Compound  Symmetry  System  Theory  Remark  Result
α-Al2O3  -  Ce at the Al position  DD-RSH-CAM  the carriers may be the host's own; a charge may not be stable; not checked against measurements  highest stable charge q 2 e
gas-phase reaction SiCl3OC(CH3)(CHC(CH3)(O)) → SiCl3OC(CH3)(CHC(CH2)(O)) + H  -  -  a collision-limit estimate on ωB97M-V//PBE0-D3(BJ) with Lindemann falloff  not checked against measurements  log10 of the upper-bound rate coefficient in s⁻¹ (300 °C, 100 Pa N2 buffer gas) -18.6
amorphous phase of In-Ga-Zn-O with 3:1:2 cation stoichiometry  -  Zn atom (bonded to 5 O; to 6 O without the defect; 2.55 Å from the defect) at interstitial H (charge -1; as H on metal; nearest metals Zn at 1.6 Å, In at 2.1 Å, Zn at 2.6 Å, Zn at 2.7 Å and Zn at 3.1 Å)  r²SCAN  not checked against measurements; a learned potential made the glass; usually not the lowest form at this charge; without the cell's charged background, about 0.2 eV higher per unit of positive charge; with the core hole its sign may differ  initial-state Zn 1s binding energy relative to the average for zinc in the defect-free film -0.22 eV; initial-state chemical shift of the Zn 1s XPS binding energy from the same atom's defect-free value 0.12 eV
ordered Hf0.5Zr0.5O2  Pc, monoclinic  Al at the Zr position neighboring N at the O position, atomically ordered alloy, global-minimum geometry for each charge state q  HSE  not checked against measurements  E(+/3+) - E_VBM 2.06 eV; d(ET − EV)/dp, +3/+1 level -3 meV/GPa; shift per unit pressure of the (+3/+1) trap depth measured from the conduction band edge, EC − ET 14 meV/GPa
single-atom Ni adsorbate on free-standing penta-PdSe2 monolayer  -  -  rev-vdW-DF2  -  preferred charge state when the Fermi level lies at the middle of the band gap 0.00 e
amorphous HfO2 with 6.7 OH per 100 Å² of surface  -  reaction O-H* + Hf(MeCp)2Me2 → O-Hf(MeCp)Me2* + MeCpH (Hf(MeCp)2Me2 = dimethylbis(methylcyclopentadienyl)hafnium) at a full inhibitor layer of (dimethylamino)trimethylsilane (bound by SiMe3(NMe2) + H* → SiC3H9* + C2H7N; 2.5 per nm²), less one molecule per cell,, lateral cell area: 1.19 nm²  r2SCAN+rVV10  one patch of a glass that a learned potential made  length of the reacting H–C bond in the transition-state structure 1.37 Å; length of the reacting Hf–O bond in the transition-state structure 2.08 Å; shortest of 3 reacting O–H distances in the TS geometry 0.99 Å; reacting oxygen–hydrogen distance at the transition state, longest of 3 1.79 Å; shortest of 5 reacting Hf–C distances in the TS geometry 2.63 Å; reacting hafnium–carbon distance at the transition state, longest of 5 3.66 Å
phenol adsorbed on bare anatase TiO2(101)  -  adsorbed as the whole molecule, 0.86 per square nanometre  ωB97M-V//r2SCAN+rVV10  -  adsorption energy (negative if bound) -1.23 eV
reaction Mo((CH3)3CN)2(N(CH3)2)2(g) + 8 H2O(g) → Mo(s) + 2 CH3C(CH2)CH3(g) + 4 CO2(g) + 15 H2(g) + 2 N2(g)  -  -  optB88-vdW//rev-vdW-DF2  this method missed its lab check, putting depositions too far uphill  electronic energy change of the reaction, ΔE 6.99 eV; thermodynamic driving force as ΔG of reaction at 200 °C, each gas at 1 bar -4.23 eV; thermodynamic driving force as ΔG of reaction at 300 °C, each gas at 1 bar -5.94 eV; thermodynamic driving force as ΔG of reaction at 400 °C, each gas at 1 bar -7.68 eV
La3TiSb5  P63/mcm, hexagonal  r2SCAN-relaxed structure  r2SCAN + spin-orbit coupling  without dispersion, so weakly bound layers or chains may lie too far apart  Sharvin conductance per unit area through the (0001) plane 0.270 ×10¹⁵ S/m²; Sharvin conductance per unit area through the (10-10) plane 0.110 ×10¹⁵ S/m²; Sharvin conductance per unit area through the (11-20) plane 0.113 ×10¹⁵ S/m²; Sharvin conductance per unit area through the (10-11) plane 0.240 ×10¹⁵ S/m²
an antiparallel bilayer of SnSe2 sliding from AbC AcB to AbC BaC stacking  -  under a vertical pressure of 4 GPa, sites lettered from the bottom, anions in capitals  r2SCAN+rVV10  not checked against measurements  shear domain-wall energy per unit length in the FK model 1.291 eV/nm; tensile domain wall energy (Frenkel-Kontorova model) 2.100 eV/nm; Frenkel–Kontorova width of a tensile-type domain wall 3.32 nm
m-ZrO2  -  Cu at the Zr position, charge state -3  r²SCAN  such values missed their lab check, which had only other elements  initial-state chemical shift of the zirconium 3d binding energy for one atom 4.1 Å from the centre of the defect, referenced to the perfect lattice -0.80 eV
missing N atom near the interface of a Si3N4 film on Si(001)  -  site with 3 bonded Si neighbours, 0.5 Å into Si from interface 2  HSE  one site in one model; shallow levels aren't counted  stable defect charge at EF − EV = 0, with EV that of Si 1 e; stable charge state with the Fermi level at the conduction band minimum of Si -1 e